At the r²SCAN+rVV10 level, Bi3YLa2 (I4/mmm) shows a ħω_p of 1.34 eV, a root mean square (RMS) electron velocity on the Fermi surface of 4.94 ×10⁵ m/s, a resistivity–mean free path product (ρλ) of 139 ×10⁻¹⁶ Ω m², a min. plasma freq. of 1.31 eV, a highest plasma frequency ωp in any direction of 1.41 eV and a ρλ product along the best axis of 125 ×10⁻¹⁶ Ω m². According to r2SCAN, Mn2Ba2P2N (C2/m) has a ħω_p of 1.91 eV, a root mean square (RMS) electron velocity on the Fermi surface of 3.38 ×10⁵ m/s, a resistivity–mean free path product (ρλ) of 46.6 ×10⁻¹⁶ Ω m², a min. plasma freq. of 0.44 eV, a highest plasma frequency ωp in any direction of 3.24 eV and a ρλ product along the best axis of 16.3 ×10⁻¹⁶ Ω m². At the r2SCAN level, ScMg2Zn (Cmcm) shows a ħω_p of 4.10 eV, a root mean square (RMS) electron velocity on the Fermi surface of 4.81 ×10⁵ m/s, a resistivity–mean free path product (ρλ) of 15.2 ×10⁻¹⁶ Ω m², a min. plasma freq. of 3.81 eV, a highest plasma frequency ωp in any direction of 4.29 eV and a ρλ product along the best axis of 14.1 ×10⁻¹⁶ Ω m². According to r2SCAN, BaCa2Zn4 (Immm) has a ħω_p of 4.20 eV, a root mean square (RMS) electron velocity on the Fermi surface of 5.09 ×10⁵ m/s, a resistivity–mean free path product (ρλ) of 15.5 ×10⁻¹⁶ Ω m², a min. plasma freq. of 3.58 eV, a highest plasma frequency ωp in any direction of 4.75 eV and a ρλ product along the best axis of 12.4 ×10⁻¹⁶ Ω m².